{"compound": "SiO2(101) (α-cristobalite, single SiOH: 4.9 nm⁻²)", "system": "O atom (in C2H7HfO3; bonded to H and Hf; accepting an H bond from O) of the adsorbed product of the step O-Hf(OMe)3* + H2O → O-Hf(OH)(OMe)2* + MeOH (earlier: Hf(OMe)4 monomer binds at O-H and loses OMe as MeOH), coverage 0.61 per nm²", "method": "HSE06 ΔSCF on r2SCAN+rVV10 geometries", "remark": "its lab check passed, but had no case like this; the product may have lower forms", "core-level O 1s binding energy (from the vacuum level of the adsorbate-free surface, calibrated to one measured line) [eV]": 537.67, "core-level O 1s binding-energy shift (relative to the substrate's own line) [eV]": -0.28}